Computed values

HSE06 ΔSCF on r²SCAN+rVV10 geometries run on pristine AlN(10-10), surface Al atom (bonded to H and 3 N; 0.1 Å below the adsorbate-free surface's top heavy atom) beside intact adsorbed SiH2I2, θ = 1.08 nm⁻² (remark: its lab check passed, but had no case like this; at best metastable, as a reacted form is lower) finished: Al 2p3/2 BE shift from the substrate signal = 1.07 eV
PBEsol ΔSCF on r²SCAN+rVV10 geometries run on fluorinated (-111) surface of monoclinic HfO2 with 18.3 F atoms per nm², Al atom (bonded to 2 C, and to F of the surface) of intact adsorbed AlMe3, θ = 0.76 nm⁻² (remark: not checked against measurements; the surface is metastable, as it has a lower form; partly dissociated, with a bond stretched by over 18%; at best metastable, as a reacted form is lower; a bond of the surface opens) finished: Al 2p3/2 XPS binding energy relative to that of Al with 3 C neighbours in trimethylaluminium vapour = 0.92 eV
HSE06 ΔSCF on r²SCAN+rVV10 geometries run on hydroxylated α-Al2O3(0001) termination with 15.3 μ-OH/nm², Al atom (in CH2Al; bonded to C, and to 3 O of the surface) of the adsorbed product of the step O-AlMe2* → O-Al(CH2)* + CH4 (earlier: AlMe3 monomer binds at O-H and loses Me as CH4), θ = 0.73 nm⁻² (remark: not checked against measurements; the product may have lower forms) finished: Al 2p3/2 XPS binding energy relative to that of Al with 3 C neighbours in trimethylaluminium vapour = -2.70 eV
HSE06 ΔSCF on r²SCAN+rVV10 geometries run on β-Si3N4(0001) slab with 6.0 F and 6.0 NH per nm² on its surface, Al atom (bonded to 3 C, and to F of the surface) of intact adsorbed AlEt3, θ = 0.67 nm⁻² (remark: not checked against measurements; at best metastable, as a reacted form is lower) finished: Al 2p3/2 binding energy shift with respect to Al bound to 3 C in gas-phase triethylaluminum = -1.26 eV